Computed values

Within optB88-vdW//rev-vdW-DF2, C2H5(ads) on Al3Sc(111) with Al/Sc termination (remark: the same calculation in rev-vdW-DF2 missed its lab check) is found to have a formation energy (against CH4(g) and H2(g)) of 0.93 eV.
Within DFT-r2SCAN, O_i defect in amorphous In-Ga-Zn oxide, cation ratio In:Ga:Zn = 1:1:2 (at a site where it rests at charge 0 as a peroxide ion, with O bonded to Ga at 2.13 Å, Zn at 2.16 Å, In at 2.22 Å, and O bonded to Ga at 1.91 Å, Zn at 2.10 Å, Zn at 2.11 Å, Fermi level at the conduction band minimum, against ½O2) (remark: a learned potential made the glass; not checked against measurements, and a related check on crystals missed; one site in one model; includes a lasting rearrangement of the glass) is found to have a formation energy (charge -2) of -0.32 eV.
Within optB88-vdW//rev-vdW-DF2, BN(CH3)2 adsorbed on Mo(111) (remark: the same calculation in rev-vdW-DF2 missed its lab check) is found to have a formation energy (against BH3(g), NH3(g), CH4(g) and H2(g)) of -0.83 eV.
CHCHCHCHCH(ads) on NiSi(111) with Ni/Si termination was studied in rev-vdW-DF2 (remark: this method missed its lab check), where its formation energy (against CH4(g) and H2(g)) equals 4.73 eV.